r²SCAN+rVV10 predicts that monoclinic (P21/c) HfO2 with Y on 6.25% of the cation sites and Ta on 6.25% of the cation sites (clamped to the polar phase's (001) plane at -2% biaxial strain, in its own lowest orientation, one quasi-random Hf28Y2Ta2O64 cell) has a mean atomic charge of Ta from Bader analysis of 3.04 e.